{"formula": "tetragonal La₂CuZn₄Al₃", "sg": "P4̄m2", "case": "neutral antisite Cu on the Al sublattice (5-fold site), 30 atoms/cell", "xc": "r2SCAN", "DOS within ~0.4 eV of E_F [states/eV per atom]": 0.493}
{"formula": "tetragonal SrCaCu₂F₈", "sg": "I4̄", "case": "substitutional Cr on the Cu site (site 2 of 2), 1-in-8 replacement", "xc": "PBEsol", "remark": "doubtful: the moment doesn't fit the electron count, so bands are partly filled on this k-mesh", "net μ_spin per cell [μB]": 8.634, "maximum spin magnetic moment on a single atom [μB]": 2.354}
{"formula": "MgGaAs", "sg": "C2", "case": "(001) surface, 22.5 Å film", "xc": "rMGGAC", "IP [eV]": 3.6}
{"formula": "hexagonal CmCl₃(0001) slab", "sg": "P6₃/m", "case": "10.3 Å thick film", "xc": "PBEsol", "conduction band minimum below the vacuum level [eV]": 4.4}
{"formula": "trigonal La₂PbI₂", "sg": "P3̄m1", "case": "2D form, number of layers: 1", "xc": "r2SCAN+D3(BJ)", "IP [eV]": 4.5}
{"formula": "orthorhombic Cd₂GeAs₄", "sg": "Pnma", "case": "substitutional Pb on the Ge site, 1-in-4 replacement", "xc": "PET-MAD-S 1.6 (machine-learned potential)", "substitution energy E_sub [eV]": 0.6}
{"formula": "rhombohedral Mg₃TiRh₄", "sg": "R3̄m", "xc": "PBEsol", "bulk modulus K [GPa]": 150}
{"formula": "awaruite (Ni₃Fe)", "case": "substitutional Ga on the Fe site, 1-in-8 replacement", "xc": "PBEsol", "substitution energy E_sub [eV]": -1.0}